With r2SCAN+rVV10, we obtain for the reaction Si3H8(g) → Si3H7* + H* (dissociative adsorption) at the two atoms of one dimer (bare Si and bare Si) on otherwise H-covered Si(001)-2×1 (2.36 nm² cell) a length of the new Si-Si bond in the product of 2.34 Å and a post-reaction bond distance R(H-Si) of the newly formed bond of 1.49 Å.